DFT results

We ran DFT (r2SCAN) on hexagonal RbBaAs in P-62m and found that its Debye temperature (elastic) is 123.5 K.
When orthorhombic NbIr2Co in Amm2 is calculated with PET-OMat-S (machine-learned potential), the Debye temperature (elastic) is 410.9 K.
We ran DFT (r2SCAN) on tetragonal Ca4PS2Cl in I4/mmm and found that its Debye temperature (elastic) is 438.1 K.
We ran DFT (PBEsol) on monoclinic V3Si5Ge in C2 and found that its Debye temperature (elastic) is 747.2 K.
When monoclinic Mg2FeTaN4 in P2/m is calculated with SevenNet-0 (machine-learned potential) (remark: not the ground state), the Debye temperature (elastic) is 457.9 K.
We ran DFT (r2SCAN) on orthorhombic NiAg4 in Immm and found that its Debye temperature (elastic) is 227.6 K.
We ran GFN1-xTB (tight binding) on orthorhombic Ga4N3P in Amm2 and found that its Debye temperature (elastic) is 398.6 K.
We ran DFT (r2SCAN) on orthorhombic NbV2Ge2Si4 in Fmm2 and found that its Debye temperature (elastic) is 631.7 K.
When orthorhombic MoPt3 in Pmmn is calculated with DFT (r2SCAN), the Debye temperature (elastic) is 319.1 K.
We ran DFT (PBEsol) on Sc2HfPd in P4/mmm and found that its Debye temperature (elastic) is 297.4 K.
When hexagonal CaMgGe in P-62m is calculated with SOGGA11, the Debye temperature (elastic) is 389.6 K.
We ran DFT (r2SCAN) on monoclinic AgAu3Sb in C2/c and found that its Debye temperature (elastic) is 93.87 K.
When tetragonal CoCuIn in I4mm is calculated with WC, the Debye temperature (elastic) is 312.8 K.
We ran WC on tetragonal AgAlS2 in P4_2/m (remark: doubtful: it relaxed to a cell whose proportions differ from the given one's by over 8%) and found that its Debye temperature (elastic) is 158.9 K.
We ran PET-OMat-S (machine-learned potential) on monoclinic Fe3In4 in C2/m and found that its Debye temperature (elastic) is 225.0 K.
When hexagonal TaAg3 in P-6m2 is calculated with hybrid DFT (HSE06), the Debye temperature (elastic) is 236.9 K.